formula & symmetry & functional & result \\
\hline
orthorhombic CaKIBr$_2$ & Cmcm, #63 & HSE06 & calculated direct gap E$_g$^dir 4.85 eV; calculated SOC-corrected band gap 4.70 eV; calculated minimum direct band gap with spin-orbit coupling 4.70 eV \\
ZnCoSnF6 & P312 & r²SCAN+U & K/μ 3.41; compressional wave velocity 4.78 km/s; shear sound velocity 2.20 km/s; v$_m$ 2.48 km/s; characteristic Debye temperature Θ 305 K; minimum lattice thermal conductivity κ$_{min}$ 0.88 W/(m K) \\
rhombohedral Ta$_3$NpRb$_2$O$_{12}$ & R-3m, #166 & r2SCAN & average partial charge on rubidium by Bader partitioning 0.92 e; average partial charge on neptunium by Bader partitioning 2.99 e; average partial charge on tantalum by Bader partitioning 3.06 e; average partial charge on oxygen by Bader partitioning -1.17 e \\
CUBICON-type VNa$_3$P$_3$O$_9$N & - & HSE06 & calculated E$_{gap}$ 3.43 eV \\